TASK gives interstitial O near the interface of amorphous Al2O3 on bixbyite In2O3(001) (2.7 Å into the amorphous Al2O3 from interface 2, bonded to 1 Al + 1 In + 1 O at charge +2, bonded to 3 Al at charge -2) (remark: one site in one model; a metastable level in HSE06; the defect moves or rebonds away from this site; its depth differs with its charge; the same calculation in HSE06 missed its lab check) a transition level above valence band of bixbyite In2O3 (0/-1) of 1.81 eV.